GaMn3SiTe6 (space group P31c) was studied in r2SCAN, where its bulk modulus equals 37 GPa.

Within r2SCAN, Ni5O19Sr10 (space group Immm) is found to have a bulk modulus of 122 GPa.

Within r2SCAN, FeNiSi (space group Pnma) is found to have a bulk modulus of 173 GPa.

Within r2SCAN, CaF2N2S2SrZr2 (space group Pmm2) is found to have a bulk modulus of 94 GPa.

As5Cu2KLiMn5 (space group P4/nmm) was studied in r2SCAN, where its bulk modulus equals 41 GPa.

SiTcW (space group Pnma) was studied in r2SCAN, where its bulk modulus equals 279 GPa.

HfMnN5Ti4 (space group P4/nmm) was studied in r2SCAN, where its bulk modulus equals 231 GPa.

Au3NiPd (space group Cm) was studied in PBEsol, where its bulk modulus equals 190 GPa.